DFT results

compound & space group & case & functional & result \\
\hline
MnP2GeSe6 & C2 & sheet, 1 layer & rev-vdW-DF2 & largest atomic spin magnetic moment 4.174 Bohr magnetons \\
BaPbS2(11-20) slab & R-3m & 4.3 Å film & SevenNet-0 (machine-learned potential) & specific surface energy 0.28 J/m2 \\
AuCu2Sn(1 0 0) slab & Ama2 & 6.5 Å film & GGA-PBEsol & nearest-neighbor distance averaged over all atoms 2.636 Å; film thickness measured between the outermost atomic centers 4.935 Å; closest atom–atom distance 2.525 Å \\
Li3Ga2AlS3O3 & P1 & - & WC & electron effective mass m* 0.80 m_e \\
BiSbTe3 & P2/m & - & MACE-MPA-0+D3(BJ) (machine-learned potential) & polycrystalline shear modulus in the Voigt-Reuss-Hill approximation 18.01 GPa; VRH-averaged elastic modulus E 46.68 GPa \\
Ti2N2O(0 1 0) slab & Cc & 7.7 Å film & MACE-MPA-0 (machine-learned potential) & specific surface energy 1.26 J/m2 \\
Hf2NbN3 & Immm & neutral nitrogen vacancy defect (Vac_N) (site 2 of 2), 30-atom cell, from the pure elements & GGA-PBEsol & defect formation energy 3.11 eV \\
MnP-type nickel monogermanide(0 1 0) slab & - & 5.2 Å film & GGA-PBE & nearest-neighbor distance averaged over all atoms 2.334 Å; film thickness measured between the outermost atomic centers 3.356 Å; closest atom–atom distance 2.331 Å \\